ZrTi2Fe3 [P4/mmm, no. 123], (110) surface, thickness t = 6.3 Å / BEEF-vdW (remark: doubtful) / total magnetic moment per atom: 0.27 μB/atom
IrRh2 [I4_1/amd, no. 141], (001) surface, thickness t = 22.8 Å / WC / N(E) within ~0.2 eV of EF: 1.318 states/eV per atom
CaAu2GaAl [I-4m2, no. 119], (100) surface, thickness t = 4.1 Å / HSE / N(E) within ~0.2 eV of EF: 0.723 states/eV per atom
Cs2ThI6, (111) film, film thickness ~14 Å, plane indexed on the ordered lattice / HSE / computed Eg: 4.02 eV
Cd3Zn5S4Se4 [P3m1], neutral Se-on-S antisite (site 1 of 4), 48-atom cell, from the pure elements / HSE (remark: doubtful: it includes the strain energy of another functional's geometry) / ΔEf: 0.05 eV
LaMoO4 [C2/c, no. 15] / r²SCAN / cell volume per atom: 13.8 A^3/atom
Fe2Pt, (001) film, thickness: approx. 11 Å / DFT-LDA / total magnetic moment per atom: 1.94 μB/atom
Zr3Ti2S10 [C2/m, no. 12], sheet, layer number N = 1 / MS1 (remark: doubtful: it includes the strain energy of another functional's geometry) / E_form: -1.54 eV/atom
BaGa2Se4 [Cccm, no. 66], S_Se (site 1 of 2), 1/16 substitution / HSE / computed largest energy gap near the Fermi level: 2.904 eV / computed energy gap between occupied and unoccupied states: 2.904 eV
Fe7Ni2 [P-3m1, no. 164], (0001) surface, thickness t = 21.9 Å / r²SCAN / N(E) within ~0.2 eV of EF: 0.657 states/eV per atom / spin polarisation of the electronic states near the Fermi level: -60.78 % / max. atomic spin moment ms: 3.037 μ_B
Li2MgZrSeS3 [Pm, no. 6] / GGA-PBEsol / orientationally averaged effective hole mass (harmonic average): 0.676 m_e / GH: 34.81 GPa / VRH-averaged elastic modulus E: 86.06 GPa / highest Γ-point phonon frequency of the simulation cell: 353.1 cm-1 / excess enthalpy over a mechanical mixture of P2/m Li2MgZrSe4 and P2/m Li2MgZrS4: 10.14 meV/atom / Poisson's ratio νH in the Hill approximation: 0.236
CuAlSTe [Cc, no. 9], I_Te, 1/10 substitution / r2SCAN+D4 / ΔE_sub: 1.78 eV